Relaxed structures from a DFT study of interstitial Zn at the Sb core of the 90° Shockley partial in GaSb (F-43m)

They can include metastable forms and reference structures, such as a clean host or a free molecule. Learned potentials proposed many of the starting structures, and made any amorphous part.

The defect in the dipole's cell (Ga288Sb288Zn, charge -2), relaxed in r2SCAN:
577
Lattice="21.2393 -21.3152 0.0118 23.7565 21.3152 -0.032 0 0 17.3492" pbc="T T T"
Sb 22.125 -18.21 0.028
Ga 24.596 -17.311 0.022
Sb 16.971 -14.65 0.023
Sb 24.487 -14.655 0.015
Ga 19.478 -13.758 0.024
Ga 26.951 -13.722 0.006
Sb 11.877 -11.118 0.024
Sb 19.438 -11.094 0.016
Sb 26.909 -11.084 0
Ga 21.945 -10.211 0.011
Sb 21.968 -7.552 0.012
Ga 24.472 -6.661 0.006
Ga 31.889 -6.73 0.003
Ga 9.304 -6.625 0.02
Ga 16.974 -6.65 0.005
Sb 31.911 -4.102 -0.005
Sb 9.214 -3.959 0.024
Sb 17.093 -3.987 -0.002
Sb 24.573 -4.003 0.011
Sb 39.189 -4.043 0.028
Ga 34.397 -3.279 0.043
Ga 4.157 -3.104 0.025
Ga 19.643 -3.11 0.003
Ga 27.077 -3.103 0.004
Sb 19.992 -0.462 0.003
Sb 41.362 -0.461 0.044
Sb 27.343 -0.448 0.009
Ga 22.505 0.456 -0.009
Sb 38.347 3.039 0.027
Sb 22.846 3.104 -0.001
Sb 15.515 3.24 0
Ga 33.058 3.847 0.033
Ga 25.375 4.003 0.001
Ga 40.837 4.001 0.012
Ga 17.993 4.06 0
Sb 33.092 6.559 -0.007
Sb 18.066 6.693 -0.002
Sb 25.499 6.663 -0.003
Ga 28.024 7.54 0.001
Ga 35.625 7.492 0.003
Ga 20.549 7.574 -0.007
Sb 20.573 10.221 -0.005
Sb 28.063 10.206 -0.003
Ga 15.612 11.063 0.004
Ga 23.062 11.112 -0.009
Ga 30.583 11.087 0.005
Sb 15.584 13.696 0.029
Sb 23.026 13.766 -0.009
Sb 30.557 13.759 -0.005
Ga 18.043 14.628 -0.001
Ga 25.518 14.656 -0.009
Sb 25.419 17.312 -0.01
Ga 20.401 18.196 0.005
Sb 3.806 -0.446 0.113
Ga 8.607 0.432 0.083
Ga 1.272 0.451 0.057
Sb 34.801 -0.686 0.237
Ga 38.833 0.383 0.193
Ga 14.938 0.682 0.346
Ga 12.653 0.671 1.346
Sb 13.223 -3.863 2.007
Sb 11.876 3.163 2.027
Sb 30.629 -11.089 2.141
Ga 13.169 -6.554 2.099
Ga 15.849 -3.046 2.146
Sb 31.027 -0.492 2.126
Ga 7.033 4.058 2.128
Ga 14.286 4.157 2.132
Ga 9.419 7.6 2.097
Sb 18.395 -18.202 2.201
Ga 20.877 -17.298 2.198
Sb 20.755 -14.644 2.187
Sb 28.193 -14.618 2.157
Ga 15.653 -13.807 2.192
Ga 23.245 -13.757 2.18
Sb 15.647 -11.116 2.178
Sb 23.198 -11.101 2.176
Ga 33.129 -10.268 2.152
Ga 10.621 -10.174 2.193
Ga 18.169 -10.213 2.187
Ga 25.686 -10.201 2.173
Sb 25.705 -7.551 2.171
Sb 33.115 -7.647 2.152
Sb 10.633 -7.473 2.183
Sb 18.2 -7.539 2.193
Ga 35.581 -6.752 2.214
Ga 20.726 -6.662 2.184
Ga 28.199 -6.67 2.157
Sb 35.579 -4.126 2.245
Sb 5.463 -3.97 2.202
Sb 20.841 -3.999 2.193
Sb 28.287 -4.017 2.159
Ga 23.364 -3.098 2.181
Ga 30.783 -3.147 2.167
Ga 38.001 -3.072 2.194
Ga 7.968 -3.021 2.237
Sb 16.4 -0.43 2.245
Sb 23.643 -0.443 2.197
Ga 18.89 0.446 2.204
Ga 26.166 0.466 2.18
Ga 42.578 0.463 2.185
Sb 34.305 2.956 2.223
Sb 4.6 3.101 2.18
Sb 19.143 3.101 2.17
Sb 26.615 3.104 2.167
Ga 36.958 3.824 2.192
Ga 21.639 4.004 2.171
Ga 29.198 3.963 2.169
Sb 36.887 6.543 2.169
Sb 29.289 6.637 2.165
Sb 21.76 6.661 2.164
Sb 14.351 6.767 2.162
Ga 31.844 7.48 2.181
Ga 16.847 7.571 2.165
Ga 24.261 7.562 2.165
Sb 16.855 10.202 2.169
Sb 24.304 10.222 2.163
Sb 31.869 10.182 2.167
Ga 19.33 11.103 2.163
Ga 26.81 11.115 2.163
Sb 19.292 13.747 2.163
Sb 26.79 13.778 2.163
Ga 21.769 14.643 2.162
Ga 29.298 14.68 2.167
Sb 21.666 17.291 2.161
Ga 24.134 18.193 2.158
Sb 23.83 20.854 2.176
Sb 37.438 -0.495 2.257
Ga 33.554 0.367 2.325
Ga 5.105 0.459 2.267
Sb 7.693 -0.355 2.424
Sb 12.662 -0.378 3.873
Ga 12.075 -2.974 4.229
Ga 38.909 0.411 4.222
Ga 10.673 4.116 4.227
Sb 10.659 6.744 4.25
Ga 26.961 -13.761 4.34
Sb 19.449 -11.097 4.348
Sb 26.908 -11.116 4.337
Ga 14.389 -10.167 4.335
Ga 21.954 -10.212 4.345
Ga 29.389 -10.24 4.316
Sb 21.984 -7.554 4.343
Sb 29.381 -7.609 4.324
Sb 14.403 -7.471 4.308
Ga 31.88 -6.822 4.317
Ga 24.485 -6.653 4.338
Sb 31.885 -4.209 4.312
Sb 24.599 -3.999 4.337
Sb 39.219 -4.045 4.335
Ga 27.104 -3.103 4.328
Sb 27.377 -0.452 4.332
Ga 29.893 0.405 4.307
Sb 15.431 3.106 4.277
Sb 22.853 3.108 4.341
Sb 38.362 3.052 4.348
Sb 8.208 3.231 4.331
Ga 17.919 3.985 4.331
Ga 25.383 4.012 4.333
Ga 40.849 4.005 4.329
Sb 18.036 6.638 4.328
Sb 25.51 6.676 4.33
Ga 20.522 7.541 4.33
Ga 35.628 7.494 4.334
Ga 13.131 7.612 4.331
Ga 28.036 7.563 4.326
Sb 13.123 10.233 4.33
Sb 20.559 10.194 4.327
Sb 28.087 10.235 4.327
Ga 15.62 11.063 4.337
Ga 23.047 11.096 4.332
Ga 30.613 11.137 4.325
Sb 15.601 13.69 4.346
Sb 23.016 13.751 4.331
Sb 30.622 13.827 4.326
Ga 18.057 14.629 4.334
Ga 25.505 14.643 4.331
Sb 25.397 17.298 4.331
Ga 20.429 18.197 4.333
Sb 22.133 -18.205 4.367
Ga 24.606 -17.305 4.362
Sb 16.983 -14.65 4.353
Sb 24.485 -14.654 4.35
Ga 19.487 -13.757 4.353
Sb 11.878 -11.117 4.356
Ga 16.947 -6.611 4.359
Ga 9.388 -6.504 4.36
Sb 17.03 -3.937 4.37
Sb 9.414 -3.793 4.364
Ga 34.32 -3.292 4.418
Ga 4.124 -3.117 4.36
Ga 19.6 -3.087 4.358
Sb 3.781 -0.456 4.368
Sb 41.421 -0.459 4.355
Sb 19.941 -0.438 4.441
Ga 15.144 0.433 4.393
Ga 1.274 0.457 4.361
Ga 22.475 0.461 4.393
Sb 30.433 3.039 4.351
Ga 33.067 3.853 4.399
Sb 33.096 6.562 4.374
Ga 8.801 0.666 4.699
Sb 33.91 -0.687 4.799
Ga 11.079 0.659 5.703
Sb 31.278 -0.631 6.294
Sb 37.793 -0.471 6.423
Sb 11.821 3.149 6.375
Ga 9.431 7.586 6.439
Sb 18.378 -18.206 6.539
Ga 20.867 -17.306 6.537
Sb 20.748 -14.648 6.527
Sb 28.192 -14.607 6.524
Ga 23.241 -13.762 6.522
Ga 15.705 -13.75 6.516
Sb 15.673 -11.077 6.5
Sb 23.194 -11.104 6.516
Sb 30.635 -11.093 6.482
Ga 10.622 -10.175 6.522
Ga 18.193 -10.198 6.514
Ga 25.683 -10.208 6.503
Ga 33.122 -10.234 6.509
Sb 25.702 -7.558 6.507
Sb 33.115 -7.61 6.509
Sb 10.63 -7.477 6.526
Sb 18.224 -7.535 6.508
Ga 35.607 -6.781 6.527
Ga 20.748 -6.657 6.511
Ga 28.197 -6.686 6.496
Ga 13.163 -6.557 6.497
Sb 35.583 -4.156 6.55
Sb 5.437 -4.006 6.517
Sb 20.868 -3.999 6.507
Sb 28.272 -4.042 6.497
Sb 13.207 -3.864 6.486
Ga 30.763 -3.212 6.459
Ga 7.928 -3.051 6.513
Ga 23.394 -3.097 6.508
Ga 37.984 -3.137 6.489
Sb 23.726 -0.449 6.523
Ga 26.237 0.471 6.509
Ga 42.597 0.463 6.52
Sb 4.601 3.116 6.522
Sb 19.114 3.094 6.508
Sb 26.613 3.116 6.502
Ga 14.304 4.016 6.463
Ga 21.625 3.996 6.502
Ga 29.173 3.996 6.485
Ga 37.057 3.974 6.512
Ga 7.045 4.073 6.527
Sb 36.954 6.645 6.501
Sb 14.33 6.666 6.481
Sb 21.752 6.656 6.501
Sb 29.279 6.663 6.498
Ga 16.819 7.531 6.493
Ga 31.821 7.534 6.505
Ga 24.257 7.552 6.498
Sb 16.847 10.169 6.497
Sb 24.3 10.21 6.499
Sb 31.859 10.217 6.501
Ga 19.325 11.078 6.496
Ga 26.807 11.097 6.497
Sb 19.299 13.723 6.491
Sb 26.779 13.757 6.496
Ga 21.77 14.643 6.502
Ga 29.284 14.649 6.491
Sb 21.675 17.296 6.503
Ga 24.145 18.204 6.507
Sb 23.881 20.871 6.53
Ga 15.796 -3.004 6.562
Sb 7.351 -0.434 6.619
Ga 4.876 0.454 6.573
Ga 18.64 0.456 6.596
Sb 34.534 3.035 6.558
Sb 16.044 -0.342 6.747
Ga 35.315 0.456 6.712
Sb 11.075 -0.409 8.209
Ga 30.11 0.433 8.539
Ga 29.412 -10.199 8.65
Sb 14.439 -7.519 8.643
Sb 39.211 -4.076 8.648
Ga 11.708 -3.003 8.558
Sb 27.517 -0.448 8.614
Ga 38.876 0.4 8.639
Sb 30.47 3.081 8.623
Ga 10.685 4.096 8.562
Sb 10.648 6.723 8.608
Ga 13.13 7.574 8.646
Sb 22.134 -18.206 8.708
Ga 24.604 -17.304 8.7
Sb 16.975 -14.644 8.693
Sb 24.495 -14.647 8.69
Ga 19.483 -13.753 8.696
Ga 26.958 -13.711 8.681
Sb 11.881 -11.103 8.695
Sb 19.444 -11.089 8.69
Sb 26.922 -11.071 8.675
Ga 14.403 -10.198 8.672
Ga 21.953 -10.204 8.685
Sb 29.427 -7.557 8.663
Sb 21.982 -7.544 8.685
Ga 31.92 -6.698 8.675
Ga 9.303 -6.623 8.696
Ga 16.976 -6.646 8.679
Ga 24.49 -6.65 8.678
Sb 31.963 -4.057 8.66
Sb 9.213 -3.957 8.701
Sb 17.093 -3.984 8.672
Sb 24.608 -3.99 8.679
Ga 4.161 -3.107 8.705
Ga 19.642 -3.106 8.678
Ga 27.121 -3.089 8.664
Sb 19.99 -0.458 8.677
Sb 41.392 -0.462 8.677
Ga 22.503 0.46 8.666
Sb 38.354 3.046 8.681
Sb 8.27 3.111 8.666
Sb 22.847 3.108 8.673
Sb 15.512 3.24 8.675
Ga 33.079 3.907 8.663
Ga 25.377 4.009 8.669
Ga 40.847 4.008 8.679
Ga 17.989 4.065 8.674
Sb 33.098 6.6 8.658
Sb 18.063 6.696 8.669
Sb 25.498 6.668 8.671
Ga 28.024 7.543 8.67
Ga 35.632 7.514 8.663
Ga 20.547 7.576 8.67
Sb 13.122 10.201 8.653
Sb 20.572 10.222 8.671
Sb 28.063 10.208 8.671
Ga 15.618 11.036 8.665
Ga 23.062 11.111 8.668
Ga 30.582 11.091 8.676
Sb 15.6 13.661 8.674
Sb 23.029 13.763 8.67
Sb 30.557 13.762 8.67
Ga 18.057 14.6 8.653
Ga 25.522 14.654 8.67
Sb 25.424 17.309 8.672
Ga 20.414 18.19 8.666
Ga 34.466 -3.266 8.757
Sb 3.824 -0.447 8.802
Ga 8.606 0.431 8.762
Ga 1.302 0.457 8.754
Ga 14.932 0.684 9.024
Sb 34.948 -0.673 9.099
Ga 12.651 0.671 10.024
Sb 13.223 -3.862 10.682
Sb 37.544 -0.633 10.674
Sb 11.874 3.163 10.703
Sb 28.192 -14.617 10.832
Sb 23.203 -11.097 10.85
Sb 30.624 -11.09 10.817
Ga 33.118 -10.264 10.833
Ga 25.692 -10.194 10.848
Sb 33.103 -7.639 10.839
Sb 25.718 -7.543 10.845
Ga 28.214 -6.658 10.833
Ga 13.17 -6.551 10.773
Sb 28.31 -4.004 10.833
Ga 37.994 -3.241 10.83
Ga 23.377 -3.092 10.841
Ga 30.815 -3.147 10.838
Ga 15.848 -3.045 10.82
Sb 31.091 -0.492 10.796
Sb 23.696 -0.442 10.835
Ga 26.247 0.458 10.785
Ga 42.554 0.466 10.842
Sb 19.142 3.107 10.844
Sb 26.631 3.104 10.826
Ga 36.94 3.842 10.831
Ga 21.638 4.008 10.844
Ga 29.211 3.958 10.824
Ga 7.034 4.06 10.805
Ga 14.285 4.156 10.808
Sb 29.296 6.636 10.83
Sb 36.886 6.556 10.83
Sb 21.758 6.665 10.84
Sb 14.351 6.766 10.838
Ga 31.844 7.496 10.849
Ga 9.417 7.599 10.772
Ga 16.848 7.568 10.84
Ga 24.261 7.563 10.84
Sb 16.857 10.197 10.842
Sb 24.304 10.222 10.841
Sb 31.869 10.193 10.841
Ga 19.33 11.102 10.84
Ga 26.811 11.113 10.84
Sb 19.29 13.747 10.838
Sb 26.79 13.776 10.843
Ga 21.767 14.641 10.837
Ga 29.299 14.677 10.845
Sb 21.661 17.29 10.833
Ga 24.13 18.194 10.834
Sb 18.395 -18.199 10.87
Ga 20.881 -17.295 10.873
Sb 20.756 -14.641 10.861
Ga 15.656 -13.804 10.861
Ga 23.247 -13.753 10.855
Sb 15.649 -11.112 10.85
Ga 10.623 -10.169 10.867
Ga 18.171 -10.211 10.86
Sb 10.634 -7.47 10.858
Sb 18.204 -7.537 10.864
Ga 35.602 -6.862 10.872
Ga 20.731 -6.658 10.854
Sb 35.585 -4.258 10.91
Sb 5.464 -3.972 10.883
Sb 20.851 -3.995 10.859
Ga 7.968 -3.022 10.916
Sb 16.399 -0.429 10.918
Ga 18.887 0.451 10.876
Sb 34.282 3.012 10.868
Sb 4.602 3.101 10.859
Sb 23.813 20.855 10.851
Ga 33.546 0.439 11.007
Ga 5.111 0.46 10.954
Sb 7.697 -0.356 11.107
Sb 12.664 -0.378 12.55
Ga 12.076 -2.975 12.905
Ga 29.89 0.445 12.945
Ga 38.753 0.417 12.893
Ga 10.673 4.116 12.903
Sb 10.658 6.743 12.925
Sb 22.132 -18.204 13.043
Ga 24.606 -17.301 13.038
Sb 16.971 -14.661 13.025
Sb 24.487 -14.65 13.025
Ga 19.479 -13.766 13.027
Ga 26.964 -13.752 13.015
Sb 11.881 -11.115 13.029
Sb 19.443 -11.104 13.021
Sb 26.917 -11.103 13.012
Ga 14.391 -10.165 13.008
Ga 21.95 -10.216 13.017
Ga 29.4 -10.216 12.991
Sb 21.981 -7.557 13.014
Sb 29.404 -7.579 13.003
Sb 14.406 -7.47 12.981
Ga 24.482 -6.653 13.008
Ga 31.898 -6.737 13.004
Ga 16.95 -6.609 13.031
Ga 9.389 -6.506 13.037
Sb 31.92 -4.105 13.021
Sb 24.595 -3.997 13.002
Sb 39.208 -4.048 13.032
Sb 17.035 -3.936 13.041
Sb 9.416 -3.795 13.042
Ga 4.119 -3.117 13.037
Ga 19.606 -3.086 13.024
Ga 27.102 -3.1 12.995
Sb 34.781 -0.67 13.008
Sb 3.764 -0.457 13.046
Sb 41.315 -0.461 12.967
Sb 27.378 -0.445 12.98
Ga 1.25 0.455 13.04
Ga 22.501 0.457 13.035
Sb 15.433 3.106 12.952
Sb 22.859 3.106 13.007
Sb 30.434 3.065 13.027
Sb 38.324 3.065 12.994
Sb 8.209 3.231 13.007
Ga 17.919 3.989 13.007
Ga 25.39 4.005 12.997
Ga 40.837 3.989 12.995
Sb 18.035 6.642 13.008
Sb 33.092 6.587 13.047
Sb 25.513 6.669 13
Ga 20.522 7.545 13.008
Ga 35.633 7.497 13.007
Ga 13.129 7.612 13.005
Ga 28.041 7.554 12.997
Sb 13.121 10.232 13.005
Sb 20.555 10.199 13.008
Sb 28.089 10.228 13.001
Ga 15.625 11.039 13.02
Ga 23.045 11.098 13.009
Ga 30.614 11.133 13.005
Sb 15.607 13.659 13.034
Sb 23.009 13.754 13.01
Sb 30.624 13.824 13.004
Ga 18.052 14.621 13.014
Ga 25.501 14.643 13.007
Sb 25.39 17.298 13.008
Ga 20.416 18.199 12.998
Ga 34.403 -3.275 13.055
Sb 19.959 -0.438 13.099
Ga 15.147 0.432 13.068
Ga 33.059 3.889 13.053
Ga 8.806 0.667 13.377
Ga 11.082 0.66 14.38
Sb 30.826 -0.647 15.141
Sb 11.823 3.15 15.05
Ga 14.306 4.016 15.138
Ga 9.429 7.586 15.112
Sb 18.356 -18.212 15.211
Ga 20.852 -17.316 15.208
Sb 20.736 -14.659 15.202
Sb 28.191 -14.607 15.198
Ga 23.23 -13.774 15.196
Ga 15.709 -13.748 15.194
Sb 15.673 -11.077 15.174
Sb 23.18 -11.119 15.19
Sb 30.632 -11.093 15.155
Ga 10.624 -10.182 15.2
Ga 18.192 -10.199 15.188
Ga 25.667 -10.227 15.177
Ga 33.117 -10.229 15.179
Sb 25.671 -7.583 15.181
Sb 33.107 -7.605 15.183
Sb 10.633 -7.482 15.202
Sb 18.223 -7.537 15.181
Ga 35.605 -6.796 15.207
Ga 20.745 -6.659 15.182
Ga 28.16 -6.725 15.172
Ga 13.165 -6.559 15.172
Sb 35.575 -4.175 15.222
Sb 28.194 -4.092 15.178
Sb 5.436 -4.008 15.191
Sb 20.864 -4.002 15.176
Sb 13.212 -3.866 15.161
Ga 30.664 -3.262 15.178
Ga 37.969 -3.156 15.202
Ga 7.928 -3.052 15.188
Ga 23.389 -3.102 15.176
Ga 15.801 -3.005 15.234
Sb 23.714 -0.452 15.184
Sb 37.883 -0.477 15.216
Ga 42.491 0.447 15.184
Ga 4.873 0.454 15.243
Ga 26.218 0.473 15.165
Sb 4.6 3.116 15.195
Sb 19.119 3.093 15.181
Sb 26.607 3.115 15.176
Sb 34.524 3.091 15.217
Ga 21.63 3.99 15.173
Ga 29.165 3.993 15.176
Ga 37.069 3.986 15.202
Ga 7.044 4.073 15.201
Sb 14.331 6.665 15.154
Sb 21.754 6.652 15.174
Sb 29.279 6.659 15.176
Sb 36.958 6.654 15.179
Ga 16.819 7.535 15.177
Ga 24.26 7.546 15.171
Ga 31.821 7.525 15.195
Sb 16.845 10.174 15.19
Sb 24.301 10.206 15.172
Sb 31.861 10.21 15.181
Ga 19.321 11.087 15.177
Ga 26.808 11.092 15.17
Sb 19.285 13.737 15.183
Sb 26.778 13.754 15.17
Ga 29.284 14.648 15.166
Ga 21.758 14.652 15.177
Sb 21.655 17.307 15.18
Ga 24.128 18.207 15.178
Sb 23.811 20.87 15.186
Zn 33.316 -0.645 15.318
Sb 7.349 -0.435 15.292
Ga 18.656 0.453 15.262
Ga 35.49 0.597 15.292
Sb 16.055 -0.344 15.418
Sb 11.077 -0.41 16.882
Ga 11.71 -3.005 17.231
Ga 10.687 4.098 17.236
Ga 14.399 -10.206 17.348
Ga 29.399 -10.218 17.325
Sb 29.4 -7.582 17.337
Sb 14.438 -7.525 17.319
Ga 29.857 0.431 17.323
Sb 8.272 3.112 17.338
Sb 30.422 3.051 17.324
Sb 10.649 6.725 17.281
Ga 13.132 7.575 17.316
Sb 13.124 10.202 17.319
